Simulation summary

According to rev-vdW-DF2, the reaction Al(N(CH3)2)3(g) + Rh(CH2CHCH2)(CO)2(g) → RhAl(s) + CH3CHCH2(g) + HN(CH3)2(g) + 2 CH3NCH2(g) + 2 CO(g) (remark: this method missed its lab check, putting depositions too far uphill) has an electronic energy change of the reaction, ΔE of 1.65 eV, a ΔG_rxn (200 °C, each gas at 1 bar) of -1.53 eV, a ΔG_rxn (300 °C, each gas at 1 bar) of -2.14 eV and a ΔG_rxn (400 °C, each gas at 1 bar) of -2.74 eV.
At the HSE06 level, interstitial H in amorphous In-Zn oxide (In:Zn = 5:1) (174-atom sample no. 5) (remark: a learned potential made the glass; not checked against measurements; the RPA puts such levels lower in energy) shows an E_c − E(+1/-1) between the ground-state sites of the two charge states (q = -1: hydride only) of -1.28 eV and an E_C − ε(+1/-1) with each charge state at its lowest-energy site of -0.77 eV.